DFT results

LDA predicts that MgSc2Se2Te2 (space group P1) (remark: doubtful) has a hole mass (harmonic mean over directions) of 2.510 m_e.
r2SCAN gives Al3AsGaP3 (space group P3m1) a formation energy of -0.66 eV/atom.
BEEF-vdW gives CrNbO6Sr2 (space group C2/m) (remark: not the ground state; doubtful: it includes the strain energy of another functional's geometry) a formation energy of -2.83 eV/atom.
PET-MAD-S 1.6 (machine-learned potential) predicts that ordered In0.75Al0.25P (space group Pm) has a volume of 24.3 Å³/atom.
HSE06 predicts that HfN4VZr2 (space group P3m1) has a formation energy of -1.48 eV/atom.
r2SCAN predicts that PdMn3B2 (space group Fmm2) has a density of states within about 0.2 eV of the Fermi level of 0.683 states/eV per atom, a spin polarisation near the Fermi level of -46.65 % and a largest spin moment on one atom of 3.296 μB.
evGW@r2SCAN predicts that Al4S2Se3Te (space group P1) has a computed band gap of 4.03 eV.
TM gives Al2AsIn2N3 (space group Pmm2) a volume of 15.3 Å³/atom.
PBEsol predicts that Pd7Cd (space group Fm-3m) (+2.4% uniaxial strain along [110], other dimensions held) (remark: without LO-TO splitting) has a highest zone-center phonon of 220 cm-1.
PBEsol predicts that AgInGeSe4 (space group I-4) (+1% uniaxial strain along [001]) has a lowest optical phonon at the zone centre (negative if imaginary) of 48.69 cm⁻¹.
PBEsol gives MoV (space group P4/nmm) (2 + 2 superlattice) a volume of 14.1 Å³/atom.
r2SCAN+rVV10 gives WReSSe3 (space group Pmn21) a density of 8.906 g/cm³, a mean distance to the nearest neighbour of 2.442 Å, a lattice constant a of 3.225 Å, a lattice constant b of 5.705 Å, a lattice constant c of 12.95 Å and a mean distance from the Re site to its 6 nearest neighbours of 2.492 Å.
LDA predicts that AuGa (space group Pnma) has a density of states within about 0.2 eV of the Fermi level of 0.240 states/eV per atom.
PBEsol gives MnFeZn4 (space group P4/mmm) (+1.6% uniaxial strain along [100]) a density of states within about 0.2 eV of the Fermi level of 0.492 states/eV per atom, a spin polarisation near the Fermi level of -23.47 %, a largest spin moment on one atom of 2.629 μB, an energy relative to the unstrained cell of 1.302 meV/atom and a uniaxial stress, positive in tension of 1.608 GPa.
HSE06 predicts that Ag2ZnSnS2Te2 (space group Fmm2) has a computed band gap of 0.23 eV.
MACE-MPA-0 (machine-learned potential) predicts that GeNiSn2Sr (space group I4mm) has a lowest optical phonon at the zone centre (negative if imaginary) of 81.03 cm⁻¹.
PET-OMAD-S (machine-learned potential) gives Cu3Hf2Sc (space group P4/mmm) a lowest optical phonon at the zone centre (negative if imaginary) of 64.03 cm⁻¹.
SOGGA gives AuCl2IK4 (space group P2/m) a mean electronic relative permittivity of 2.930 and a long-wavelength refractive index (mean over directions) of 1.712.
PBEsol gives AtH2Na3 (space group I4/mmm) (+2% biaxial strain in the (001) plane, other dimensions held) a static dielectric constant of 11.4.
PBEsol predicts that ZnTiO3 (space group P-1) has a computed smallest direct gap of 3.277 eV. In experiments on ZnTiO3 (R-3), the band gap is 3.06 eV.
HSE06 gives GaO (space group I4/mmm) a computed smallest direct gap of 2.822 eV.
PBEsol predicts that C4Ta2TiW (space group Cmmm) has a lowest optical phonon at the zone centre (negative if imaginary) of 74.23 cm⁻¹.
PBEsol predicts that Be3CdS3Se (space group Pmm2) has a static dielectric constant of 8.6.
r2SCAN predicts that Cs2Li2SSe (space group P4mm) has a formation energy of -1.39 eV/atom.
rev-vdW-DF2 predicts that HfAgSi (space group P-6m2) has a volume of 17.3 Å³/atom.
r2SCAN gives HfIr2Ta3Ti6 (space group R3m) a density of 11.36 g/cm³, a mean distance to the nearest neighbour of 2.701 Å, a lattice constant a of 5.349 Å, a lattice constant c of 24.67 Å, a mean distance from Ta to its 16 nearest neighbours of 3.105 Å and a mean distance from Hf to its 16 nearest neighbours of 3.124 Å.
BLYP+U gives CaInLa2S (space group P4/mmm) a density of states within about 0.2 eV of the Fermi level of 0.650 states/eV per atom.
r2SCAN predicts that BeZn4S3Te2 (space group R3m) (-2% biaxial strain in the (10-10) plane) has a computed band gap of 0.91 eV.
r2SCAN+rVV10 gives In2CdF4 (space group I4/mmm) (+3.6% biaxial strain in the (001) plane) an energy relative to the unstrained cell of 14.19 meV/atom and a mean in-plane stress, positive in tension of 3.759 GPa.
MEAM (force field) predicts that L12 Pd3Ti (+2% biaxial strain in the (001) plane) has an energy relative to the unstrained cell of 3.964 meV/atom and a mean in-plane stress, positive in tension of 1.956 GPa.
r2SCAN gives MgScTa (space group P3m1) a resistivity times mean free path, ρλ (in the basal plane) of 18.15 10⁻¹⁶ Ω m² and a resistivity times mean free path, ρλ (along c) of 113.5 10⁻¹⁶ Ω m².
r2SCAN+D3(BJ)-ATM predicts that CaO8Sn2Sr3 (space group Pm) has a static dielectric constant of 11.6.